crystal & system & functional & total spin population on the N atoms [electrons] & total spin population on the Na atoms [electrons] & total spin population on the O atoms [electrons] & total spin population on the Si atoms [electrons] \\
\hline
α-quartz silica & defect pair of interstitial Na and substitutional N on the O site, +1 charge state, S = 1/2, symmetry close to C1 & HSE06 hybrid DFT & 0.88 & 0.00 & 0.11 & 0.01 \\